Computed values

[RPBE//rev-vdW-DF2] the reaction CO* → C* + O* on Mo(321) precovered with 9.0 CO per nm², 1.11 nm² cell (remark: the layer has a lower arrangement that the search missed; the surface itself rearranges; counts from the reactant's rearranged layer; the search may have missed a lower arrangement of the layer; any barrier to entering the layer is left out; no saddle was found on the path): peak energy of the proposed reaction pathway with respect to the gaseous reactant = -0.69 eV
[rev-vdW-DF2] splitting of Al(C2H5)3* into Al(C2H5)2* and C2H5* on the aluminum-terminated (110) face of Al3Ta already carrying 17.9 adsorbed tantalum atoms per square nanometer, 1.4 nm² of surface per periodic cell (remark: this method missed its lab check on clean surfaces' barriers; no saddle, as the path falls straight to the products; the top lies below the separated reactants or products): peak energy of the proposed reaction pathway with respect to the gaseous reactant = -3.45 eV
[rev-vdW-DF2] elementary step SiI3N(C(CH3)(NCH3))(CH3)* → I* + SiI2N(C(CH3)(NCH3))(CH3)* on Sc/Si-terminated ScSi(010), axis setting c < a < b (remark: this method missed its lab check; it probably has a faster way to split; no saddle, as the path falls straight to the products; a reactant or product has no intact minimum; further bonds break past the saddle): peak energy of the proposed reaction pathway with respect to the gaseous reactant = -1.68 eV
[optB88-vdW//rev-vdW-DF2] reaction SiH2I2* → SiH2I* + I* on Si-terminated C54-TiSi2(111) precovered with 3.9 (Cp) per nm², 1.82 nm² of surface per periodic cell (remark: the same calculation in rev-vdW-DF2 missed its lab check on clean surfaces' barriers; the layer has a lower arrangement that the search missed; the barrier may be far too high, as the top wasn't joined to the reactant; any barrier to entering the layer is left out; no saddle, as the path falls straight to the products): peak energy of the proposed reaction pathway with respect to the gaseous reactant = 0.48 eV
[rev-vdW-DF2] dissociation of adsorbed PF3 into PF2* and F* on Al-terminated Ni2Al3(10-11) (remark: this method missed its lab check; no saddle, as the path falls straight to the products; further bonds break past the saddle): peak energy of the proposed reaction pathway with respect to the gaseous reactant = -1.82 eV
[r2SCAN+rVV10//rev-vdW-DF2] the reaction CoCp(CO)2* → CoCp(CO)* + CO* on Co/Si-terminated CoSi(100) precovered with 20.5 Co per nm², 1.56 nm² cell (remark: the same calculation in rev-vdW-DF2 missed its lab check on clean surfaces' barriers; the energy of spin polarization is rev-vdW-DF2's; no saddle was found on the path; the slab's lower magnetic state isn't used; the top lies below the separated reactants or products): peak energy of the proposed reaction pathway with respect to the gaseous reactant = -4.25 eV
[RPBE//rev-vdW-DF2] reaction TiCpCl3* → TiCl3* + (Cp)* on Al-terminated γ-TiAl(110) precovered with 3.7 CH3CH(CH2)CH3 per nm², 1.37 nm² of surface per periodic cell (remark: the surface itself rearranges; the layer rearranges into a higher form than its reference, and a lower one may exist; may include a further rebuilding of the surface; no saddle, and the path may rise further): peak energy of the proposed reaction pathway with respect to the gaseous reactant = 4.03 eV
[r2SCAN+rVV10//rev-vdW-DF2] cleavage of the Al–EtCp bond in adsorbed Al(N(CH3)2)2(EtCp) to give Al(N(CH3)2)2* + EtCp* on NiAl(100), Al-terminated (remark: the same calculation in rev-vdW-DF2 missed its lab check; the barrier may be far too high, as the path may not begin at the reactant's lowest pose; an earlier saddle may be higher; no saddle was found on the path): peak energy of the proposed reaction pathway with respect to the gaseous reactant = -4.06 eV